Computed values

With HSE06 ΔSCF on r²SCAN+rVV10 geometries, we obtain for a Hf atom (in Cl3Hf; bonded to 3 Cl, and to 3 O of the surface) of the adsorbed product of the step O-H* + HfCl4 → O-HfCl3* + HCl on hydroxylated monoclinic HfO2(001) surface (7.6 bridging OH/nm²) (adsorbate coverage of 0.95 per nm²) (remark: its lab check passed, but had no case like this; the product may have lower forms; less sure for a transition metal in a compound) a hafnium 4f7/2 core-electron binding energy shift (ΔCEBE) from the same level in the substrate of 0.56 eV.